## Sr4NiAu [Pmc2_1]
r2SCAN meta-GGA results
second-highest principal plasma energy divided by the highest: 0.89
avg. imaginary dielectric constant from band-to-band transitions (800–2500 nm): 29.5
average C_abs/V of a small sphere in water (λ = 700–1350 nm): 8.4 μm² per μm³
average C_abs/V of a small sphere in water (λ = 400–700 nm): 44.2 μm² per μm³

## Li2CdZn [F-43m]
r²SCAN+rVV10 results
second-highest principal plasma energy divided by the highest: 1

## NaMoO3 [Pnma]
r2SCAN meta-GGA results
second-highest principal plasma energy divided by the highest: 0.98
red-green coordinate a* minus yellow-blue coordinate b*: -5

## LiMg2O2 [R-3m]
r²SCAN+rVV10 results
second-highest principal plasma energy divided by the highest: 1

## B2 PdAl
r2SCAN meta-GGA results
second-highest principal plasma energy divided by the highest: 1

## NaSnS2 [R-3m]
r2SCAN meta-GGA results
second-highest principal plasma energy divided by the highest: 1
avg. imaginary dielectric constant from band-to-band transitions (800–2500 nm): 0.0
average C_abs/V of a small sphere in water (λ = 700–1350 nm): 10.4 μm² per μm³
average C_abs/V of a small sphere in water (λ = 400–700 nm): 3.4 μm² per μm³

## BeAlB [F-43m], wavelength: 250, thickness: 10
GGA-PBEsol results
remark: only rough, in a semimetal
second-highest principal plasma energy divided by the highest: 1

## CuSe [Pmmn]
r²SCAN+rVV10 results
second-highest principal plasma energy divided by the highest: 0.51

## BaAu [Pm-3m]
r2SCAN meta-GGA results
second-highest principal plasma energy divided by the highest: 1

## Li2Ca3N6 [P6_3/mcm]
r²SCAN+rVV10 results
second-highest principal plasma energy divided by the highest: 0.38

## SrCuGe [P-6m2]
r2SCAN meta-GGA results
second-highest principal plasma energy divided by the highest: 1

## rutile-type TaO2
r2SCAN meta-GGA results
second-highest principal plasma energy divided by the highest: 0.40
avg. imaginary dielectric constant from band-to-band transitions (800–2500 nm): 0.8
average C_abs/V of a small sphere in water (λ = 700–1350 nm): 13.7 μm² per μm³
average C_abs/V of a small sphere in water (λ = 400–700 nm): 33.5 μm² per μm³

## Ba4Ge [Pm-3m]
r2SCAN meta-GGA results
second-highest principal plasma energy divided by the highest: 1

## Sc2TiN3 [P-3m1]
r2SCAN meta-GGA results
second-highest principal plasma energy divided by the highest: 1
avg. imaginary dielectric constant from band-to-band transitions (800–2500 nm): 10.8
average C_abs/V of a small sphere in water (λ = 700–1350 nm): 19.4 μm² per μm³
average C_abs/V of a small sphere in water (λ = 400–700 nm): 14.0 μm² per μm³

## AcB6 [Pm-3m]
r2SCAN meta-GGA results
second-highest principal plasma energy divided by the highest: 1

## LiAlSi [P6_3mc], wavelength: 250, thickness: 10
GGA-PBEsol results
remark: only rough, in a semimetal
second-highest principal plasma energy divided by the highest: 0.90